Crystal; Functional; Remark; Segregation energy from its most stable site in bulk Ir (negative if bound) [eV]
Th diffusion along the Σ9 (114)[1-10] symmetric tilt grain boundary in fcc Ir; DFT (r2SCAN); this method missed its lab check; -3.53